Simulation summary

Compound  Symmetry  System  Theory  Result
Ca₃Ag₂Ge  P4/mmm  -  r²SCAN  electronic density of states near the Fermi level (within about 0.2 eV) 0.467 states/eV per atom; ħω_p (directional average) 5.558 eV; Drude ħω_p (ab-plane component) 6.223 eV; intraband plasma energy for polarisation parallel to the c axis 3.903 eV; direction-averaged ρλ 13.00 10⁻¹⁶ Ω m²; bulk resistivity × MFP, basal plane 10.12 10⁻¹⁶ Ω m²
CsKPdC₂  P3m1  -  vdW-DF-C09  computed direct band gap 1.754 eV
YGaO₂Se  P4mm  -  LDA  computed VBM–CBM gap 0.97 eV
chalcopyrite ZnGeAs2  I-42d  -2% uniaxial strain along [100]  SevenNet-0 (machine-learned potential)  softest optical mode frequency at q = 0 (negative if unstable) 65.15 cm⁻¹